*Al(CH<sub>2</sub>CHCH<sub>2</sub>)Cl<sub>2</sub> → *Al(CH<sub>2</sub>CHCH<sub>2</sub>)Cl + *Cl on NiAl(100) (Al-terminated)
functional: rev-vdW-DF2
remark: this method puts whole depositions too far uphill
reaction energy E<sub>rxn</sub>, non-interacting separate adsorbates: -0.16 eV